First-principles data

monoclinic Mo2 S4 Se3 Te1 W2 (space group Pm), superlattice with a 1 + 1 repeat | r2SCAN+D3(BJ) | crystallographic density Dx: 7.362 g cm⁻³ | mean nearest-neighbor separation: 2.460 Å | lattice parameter a: 5.630 Å | unit-cell parameter b: 3.258 Å | lattice parameter c: 12.94 Å | lattice angle β of the conventional cell: 90.40 degrees
Bi1 Sb1 Se1 Te2, 2D slab, bilayer, parallel stacking, Te over Se | PBEsol+D3 (remark: doubtful) | valence band maximum below the vacuum level: 4.9 eV
hexagonal Re1 Se4 W1 (space group P-6m2) | LDA | D(E) averaged from about 0.4 eV below to about 0.4 eV above EF: 0.468 states/eV per atom
Li2TaNbN2Cl2 (space group P3m1), 2 + 2 superlattice | PET-MAD-S 1.6 (machine-learned potential) | atomic volume: 13 Å3/atom
orthorhombic Co3 Ni1 (space group Imm2) | EAM (force field) | Debye temperature from elastic constants: 418.4 K
rhombohedral Hg1 Se1 Te1 Zn1 (space group R3m) | SevenNet-l3i5 (machine-learned potential) | enthalpy of formation: -0.3 eV atom⁻¹
orthorhombic Cd2 Mg2 Se1 Te3 (space group Pmm2) | GGA-PBE | CBM effective mass: 0.12 mₑ
monoclinic Ge1 Si1 Ti1 Zr1 (space group Pm), superlattice with a 1 + 1 repeat | PET-OMat-S (machine-learned potential) | compression modulus: 133 GPa